crystal	system	theory	remark	initial-state Si 2p binding energy shift due to the defect, for a single atom 4.0 Å from the defect centre [eV]	initial-state Si 2p binding energy shift due to the defect, for a single atom 4.1 Å from the defect centre [eV]	initial-state Si 2p binding energy shift due to the defect, for a single atom 4.2 Å from the defect centre [eV]
SiO2 film on the Si(001) substrate in model 2	interstitial H (charge +1; 2.5 Å into the Si from the interface; nearest its centre are H at 0.0 Å, Si at 1.7 Å and Si at 1.7 Å) in a stack	PBEsol on HSE06 geometries	atoms' shifts narrowly missed their lab check; one small model of the interface	0.38	0.26	0.30